Au3HgBi2 [P-6m2] | r2SCAN | average volume per atom 25.2 Å³ per atom
trigonal Li₈Hg [P3̄1m] | r2SCAN | average volume per atom 18.8 Å³ per atom
rhombohedral Li₃AlBr₆ [R3] | r2SCAN+rVV10 | net magnetic moment μ 0.00 μ_B/atom
orthorhombic YAlC [Cmcm] | r2SCAN | density 4.32 g/cc | cohesion energy 5.62 eV per atom | density of states at the Fermi level 0.123 per eV per atom